Simulation summary

LDA gives Ca2HfZrN4 (P2/m) a formation energy per atom of -1.97 eV per atom.

PET-MAD-S 1.6 (machine-learned potential) predicts that Li4PbSb2 (lithium lead antimonide) (R-3m) has a formation energy per atom of -0.55 eV per atom.

LDA predicts that SrNbO3 (strontium niobium oxide) (Imma) (remark: doubtful: it includes the strain energy of another functional's geometry) has a formation energy per atom of -3.19 eV per atom.

LAK predicts that intermetallic Ti5Pt3 (P-4m2) (remark: doubtful: it includes the strain energy of another functional's geometry) has a formation energy per atom of -0.83 eV per atom.